| Compound | Method | Curie temperature without 4f moments [K] | Mean field temperature without 4f moments [K] | Curie Weiss temperature without 4f moments [K] | Magnon bandwidth [meV] | Spin wave stiffness [meV Å²] | Exchange stiffness [pJ/m] |
|---|---|---|---|---|---|---|---|
| pyrochlore Tm2V2O7 | r2SCAN+U | 60 | 87 | 87 | 60 | 105 | 0.69 |